| Crystal | System | Method | Remark | Result |
|---|---|---|---|---|
| TiSi2 (Strukturbericht C54), (011) twin boundary, C on Si site | one solute atom per 1.13 nm², with a the shortest axis and c the longest | RPBE | not checked against measurements | E_seg,min (from a substitutional site in bulk TiSi2, negative if bound) -0.60 eV |
| Cl substituting for Ti at the metastable form of the coincidence interface of C54 TiSi2(001) with N-terminated TiN(111) | substituting on the most compressed Ti site, one solute atom per 1.38 nm², matched at 7:19 surface cells, rotated by 4.2°, TiN strained by -3.1% and -3.6%, with a the shortest axis and c the longest | r2SCAN meta-GGA | not checked against measurements; an idealized interface, with no sites tried inside the TiN; the clean interface may be only metastable; the solute relaxes over 1 Å off that site | segregation energy from substitutional solution in the TiSi2 bulk (negative when the solute is bound) -1.91 eV |
| Mn substituting for Si at the coincidence interface of C54 TiSi2(001) with Si-terminated 3C-SiC(111) | one solute atom per 0.59 nm², matched at 3:7 surface cells, rotated by 10.7°, SiC strained by 1.6% and 1%, with a the shortest axis and c the longest | DFT (PBEsol) | not checked against measurements; an idealized interface, with no sites tried inside the SiC | E_seg,min (from a substitutional site in bulk TiSi2, negative if bound) -2.77 eV |